DFT results

PBE+D3(BJ) predicts that CuScI3Br in Cm (remark: doubtful) has a conduction-band effective mass of 1.00 m_e.
r²SCAN predicts that BaSrF2Cl2 in Imma (+0.75% uniaxial strain along [001]) has a conduction-band effective mass of 0.56 m_e.
PBEsol gives LaYAl2O6 (lanthanum yttrium aluminum oxide) in P-3m1 a conduction-band effective mass of 0.39 m_e.
rVV10 gives RbKAl2Cl8 in Cmmm a conduction-band effective mass of 0.46 m_e.
PBE predicts that KNaH2Te2 in Pm has a conduction-band effective mass of 0.31 m_e.
PBE predicts that InScNP in P3m1 has a conduction-band effective mass of 0.93 m_e.
BLYP predicts that SnGeSi2O8 in Imm2 (-2% biaxial strain in the (010) plane) has a conduction-band effective mass of 0.36 m_e.
PBE+D3 gives Mg2GeSiN4 in P21 (+1% biaxial strain in the (010) plane, other dimensions held) a conduction-band effective mass of 0.29 m_e.